DFT results

Crystal	Space group	Case	Functional	Electron affinity [eV]
Be1 Te3 Zn2	Imm2	(100) slab, thickness t = 6.3 Å	PBEsol+D3	3.60